Computed values

Compound & Space group & Theory & States at the Fermi level [per eV per atom] \\
\hline
ZrSb & P2$_1$3 & r2SCAN & 0.44 \\